DFT results

According to DFT-r2SCAN, Ba(OH)Cl (Pnma) has a density-of-states mass of conduction electrons of 0.59 m0, a conduction-band effective DOS at 300 K of 1.1e+19 per cm³, an energy separation to the next conduction band of 0.29 eV, a hole mass of 2.8 m0, a hole density-of-states effective mass of 8.8 m0 and a hole effective density of states (Nv) at 300 K of 6.6e+20 per cm³. At the DFT-HSE06 level, Eu3N2Cl (P63/mmc) shows a calculated min. direct gap of 0.41 eV. According to DFT-r2SCAN, Sc6AgZn5 (Cmmm) has a stiffness coefficient c11 of 161 GPa, a stiffness coefficient c12 of 23.0 GPa, a stiffness coefficient c13 of 65.9 GPa, a stiffness coefficient c22 of 161 GPa, a stiffness coefficient c23 of 65.3 GPa and a stiffness coefficient c33 of 118 GPa. According to r2SCAN+rVV10, Ag2TeSe2S (Cc) has a mean atomic volume of 23 Å^3/atom.